Simulation summary

InGaZnO₄ (amorphous), Zn atom (bonded to 4 O; 4.00 Å from the defect) at an O vacancy (charge 0; the missing O was bonded to 1 In and 2 Ga; nearest metals Ga at 1.9 Å, In at 2.2 Å, Ga at 3.0 Å, In at 3.0 Å and Zn at 3.5 Å) by DFT-r2SCAN (remark: such values missed their lab check; a learned potential made the glass; includes a lasting rearrangement of the glass; the sign means little, as η is near 1) => ⁶⁷Zn NMR quadrupolar coupling parameter C_Q 30.1 MHz, quadrupolar asymmetry 0.94